Simulation summary

GaBaF₅ (No. 19)
functional: r2SCAN meta-GGA
ion-clamped dielectric constant (r²SCAN): 2.33

CdSb₂S₄ (No. 12)
functional: r2SCAN meta-GGA
ion-clamped dielectric constant (r²SCAN): 7.53

MgTeO₄ (No. 13)
functional: r2SCAN meta-GGA
ion-clamped dielectric constant (r²SCAN): 3.60

beta-barium orthotitanate
functional: r2SCAN meta-GGA
ion-clamped dielectric constant (r²SCAN): 3.64

SiAs₄Te₈ (No. 216)
functional: r2SCAN meta-GGA
ion-clamped dielectric constant (r²SCAN): 18.62

AlGa₂InO₆ (No. 33)
functional: r2SCAN meta-GGA
ion-clamped dielectric constant (r²SCAN): 3.72

SnAg₂Se₃ (No. 9)
functional: r2SCAN meta-GGA
ion-clamped dielectric constant (r²SCAN): 8.94

AgSbS (Pnma)
functional: r2SCAN meta-GGA
ion-clamped dielectric constant (r²SCAN): 11.07

VCa₂O₄Cl (No. 57)
functional: r2SCAN meta-GGA
ion-clamped dielectric constant (r²SCAN): 3.34

wurtzite-derived beryllium silicon nitride
functional: r2SCAN meta-GGA
ion-clamped dielectric constant (r²SCAN): 4.27

SnZnAsP (No. 24)
functional: r2SCAN meta-GGA
ion-clamped dielectric constant (r²SCAN): 11.94

ZnMg₂O₃ (No. 71)
functional: r2SCAN meta-GGA
ion-clamped dielectric constant (r²SCAN): 3.51

WBa₂O₃F₄ (No. 9)
functional: r2SCAN meta-GGA
ion-clamped dielectric constant (r²SCAN): 2.99

Cd(C₄H₄N₂)(SCN)₂ (No. 12)
functional: r2SCAN meta-GGA
ion-clamped dielectric constant (r²SCAN): 3.05

Ga3AlN4 (Pm)
functional: r2SCAN meta-GGA
ion-clamped dielectric constant (r²SCAN): 5.05

MoBi₆O₁₂ (No. 148)
functional: r2SCAN meta-GGA
ion-clamped dielectric constant (r²SCAN): 6.58

AlIn₂N₃ (No. 36)
functional: r2SCAN meta-GGA
ion-clamped dielectric constant (r²SCAN): 6.09

monoclinic potassium erbium tungstate
functional: r2SCAN meta-GGA
ion-clamped dielectric constant (r²SCAN): 4.08

β-ZnP2 (P21/c)
functional: r2SCAN meta-GGA
ion-clamped dielectric constant (r²SCAN): 9.06

Sr₄LiSi₄N₈F (No. 104)
functional: r2SCAN meta-GGA
ion-clamped dielectric constant (r²SCAN): 4.21

Ti₃Mg₂O₈ (No. 186)
functional: r2SCAN meta-GGA
ion-clamped dielectric constant (r²SCAN): 4.59

CaAlO₄B (No. 37)
functional: r2SCAN meta-GGA
ion-clamped dielectric constant (r²SCAN): 2.54

ordered Mg₀.₇₅Hg₀.₂₅Se (No. 215)
functional: r2SCAN meta-GGA
ion-clamped dielectric constant (r²SCAN): 5.33

TmCuS2 (Pnma)
functional: r2SCAN meta-GGA
ion-clamped dielectric constant (r²SCAN): 7.08